First-principles data

formula, symmetry, method, energy of formation [eV per atom]
NbMo7Ge4Si12, "P4/mmm, no. 123", r2SCAN, -0.4